According to r²SCAN+rVV10, the Ag<sub>2</sub>I<sub>3</sub>Br (010) surface (P-1, no. 2) has an IP of 6.27 eV. At the DFT (r2SCAN) level, diiron silicide (Fe<sub>2</sub>Si) (P-3m1, no. 164) (remark: not an altermagnet) shows a current spin polarization P (maximized over direction) of 0.00 %, a largest altermagnetic splitting between spin-up and spin-down bands of 0.00 eV and an average altermagnetic spin splitting of 0.000 eV. At the r²SCAN+rVV10 level, NaAsTe2 (C2/c) shows a mean atomic volume of 30.4 Å^3/atom. According to hybrid DFT (HSE06), Ca2MnWO6 (R3, rhombohedral) has an E<sub>f</sub> of -2.60 eV atom⁻¹. According to AFQMC on cohesion (with the RPA's size correction), gahnite (zinc aluminate) has an E<sub>coh</sub> (AFQMC) of 5.77 eV atom⁻¹ and a correlation share of E<sub>coh</sub> of 31 %. According to r²SCANh, CuPN<sub>2</sub> (I-42d, no. 122) has a mean atomic volume of 9.5 Å^3/atom. According to DFT (r2SCAN), Mg<sub>2</sub>SbN<sub>3</sub> (C2/m, no. 12) has a modulus of elasticity in shear of 137 GPa and an elastic modulus of 323 GPa. According to DFT (PBEsol), Nb<sub>4</sub>CrSi<sub>3</sub> (I4/mcm, no. 140) has a ρ of 7.13 g/cm^3, an energy above the lowest-energy combination of other phases of 21 meV per atom and a DOS at E<sub>F</sub> of 0.66 per eV per atom. At the r²SCAN+rVV10 level, Cs3Ag3Sb2 (R-3m) shows a ρ of 5.54 g/cm^3 and an E<sub>coh</sub> of 2.60 eV atom⁻¹. According to DFT (r2SCAN), VTcGa (P4/mmm, no. 123) has a net spin moment of 0.00 μB/atom. At the a photovoltaic cell's simulation (drift-diffusion from r²SCAN and HSE06, with an input set by hand) level, GeSi<sub>7</sub> (P-43m, no. 215) (light: 520, lifetime: 1, gap: HSE06, bands: semilocal, shift: 0.16) (remark: with an input set by hand) shows a PCE under a 520 nm laser of 13.2 %, an open-circuit photovoltage under laser excitation at 520 nm of 0.53 V, a short-circuit current per unit incident power under 520 nm laser illumination of 349 mA/W and a FF (laser, λ = 520 nm) of 71 %. According to DFT (r2SCAN), Ca<sub>8</sub>As<sub>5</sub>Br (I-4, no. 82) has a mean atomic volume of 25.8 Å^3/atom.